tetragonal Ge1 In1 Mn2 [P4/mmm, no. 123] | HSE06 hybrid DFT (remark: doubtful: it relaxed to a cell whose proportions differ from the given one's by over 8%) | total magnetic moment per atom: 2.16 μB per atom